DFT results

GGA-PBEsol predicts that SrPbBa2Ti4O12 (I4/mmm) (remark: doubtful: the cell and its end members may not have kept one structure) has an energy of mixing from SrBaTi2O6 and PbBaTi2O6 in the P4/mmm structure of -0.160 meV/atom.